DFT results

With a collision-limit estimate on ωB97M-V//PBE0-D3(BJ), we obtain for the gas-phase reaction SnH3I → SnH3 + I (remark: not checked against measurements) an upper bound on log10(k∞/s⁻¹) at 200 °C of -12.5, an upper bound on log10(k∞/s⁻¹) at 300 °C of -7.5 and an upper bound on log10(k∞/s⁻¹) at 400 °C of -4.0. With a collision-limit estimate on CCSD(T)//PBE0-D3(BJ), we obtain for the gas-phase reaction Sb(tBu)Cl2 → SbCl2 + tBu (remark: not checked against measurements) an upper bound on log10(k∞/s⁻¹) at 200 °C of -5.3, an upper bound on log10(k∞/s⁻¹) at 300 °C of -0.9 and an upper bound on log10(k∞/s⁻¹) at 400 °C of 2.2. With a collision-limit estimate on ωB97M(2)//PBE0-D3(BJ), we obtain for the gas-phase reaction Hf(NMe2)3(OSiH3) → Hf(NMe2)2(OSiH3) + NMe2 (remark: not checked against measurements) an upper bound on log10(k∞/s⁻¹) at 200 °C of -23.6, an upper bound on log10(k∞/s⁻¹) at 300 °C of -15.9 and an upper bound on log10(k∞/s⁻¹) at 400 °C of -10.6. Calculations on the gas-phase reaction BCl2(SH) → BCl2 + SH with a collision-limit estimate on r2SCAN-D4//PBE0-D3(BJ) (remark: not checked against measurements) yield an upper bound on log10(k∞/s⁻¹) at 200 °C of -28.4, an upper bound on log10(k∞/s⁻¹) at 300 °C of -20.3 and an upper bound on log10(k∞/s⁻¹) at 400 °C of -14.7. With a collision-limit estimate on PBE0-D3(BJ), we obtain for the gas-phase reaction W(tBu)F5 → WF5 + tBu (remark: not checked against measurements) an upper bound on log10(k∞/s⁻¹) at 200 °C of 3.5, an upper bound on log10(k∞/s⁻¹) at 300 °C of 6.5 and an upper bound on log10(k∞/s⁻¹) at 400 °C of 8.6. Calculations on the gas-phase reaction Si(NMe2)3(dmp) → Si(NMe2)3 + dmp (dmp: 3-dimethylaminopropyl) with a collision-limit estimate on PBE0-D3(BJ) (remark: not checked against measurements) yield an upper bound on log10(k∞/s⁻¹) at 200 °C of -17.4, an upper bound on log10(k∞/s⁻¹) at 300 °C of -10.5 and an upper bound on log10(k∞/s⁻¹) at 400 °C of -5.6. With a collision-limit estimate on CCSD(T)//PBE0-D3(BJ), we obtain for the gas-phase reaction MoO2(NMe2)2 → MoO2(NMe2) + NMe2 (remark: not checked against measurements) an upper bound on log10(k∞/s⁻¹) at 200 °C of -16.1, an upper bound on log10(k∞/s⁻¹) at 300 °C of -9.8 and an upper bound on log10(k∞/s⁻¹) at 400 °C of -5.3. Calculations on the gas-phase reaction ZnCl(OCH2CF3) → ZnCl + OCH2CF3 with a collision-limit estimate on PBE0-D3(BJ) (remark: not checked against measurements) yield an upper bound on log10(k∞/s⁻¹) at 200 °C of -19.0, an upper bound on log10(k∞/s⁻¹) at 300 °C of -12.4 and an upper bound on log10(k∞/s⁻¹) at 400 °C of -7.8. With a collision-limit estimate on CCSD(T)//PBE0-D3(BJ), we obtain for the gas-phase reaction SeMe(iPr) → SeMe + iPr (remark: not checked against measurements) an upper bound on log10(k∞/s⁻¹) at 200 °C of -9.2, an upper bound on log10(k∞/s⁻¹) at 300 °C of -4.3 and an upper bound on log10(k∞/s⁻¹) at 400 °C of -0.8. Calculations on the gas-phase reaction GeMe3(GeH3) → GeMe3 + GeH3 with a collision-limit estimate on r2SCAN-D4//PBE0-D3(BJ) (remark: not checked against measurements) yield an upper bound on log10(k∞/s⁻¹) at 200 °C of -12.5, an upper bound on log10(k∞/s⁻¹) at 300 °C of -7.1 and an upper bound on log10(k∞/s⁻¹) at 400 °C of -3.3. Calculations on the gas-phase reaction Ti(SiMe3)(NMe2)3 → Ti(NMe2)3 + SiMe3 with a collision-limit estimate on r2SCAN-D4//PBE0-D3(BJ) (remark: not checked against measurements) yield an upper bound on log10(k∞/s⁻¹) at 200 °C of -4.8, an upper bound on log10(k∞/s⁻¹) at 300 °C of -0.6 and an upper bound on log10(k∞/s⁻¹) at 400 °C of 2.4. With a collision-limit estimate on ωB97M-V//PBE0-D3(BJ), we obtain for the gas-phase reaction SnMeCl3 → SnMeCl2 + Cl (remark: not checked against measurements) an upper bound on log10(k∞/s⁻¹) at 200 °C of -23.4, an upper bound on log10(k∞/s⁻¹) at 300 °C of -16.3 and an upper bound on log10(k∞/s⁻¹) at 400 °C of -11.3.